First-principles data

Li2CdGeBr6 (R3) was studied in hybrid DFT (HSE06), where its computed band gap equals 3.39 eV.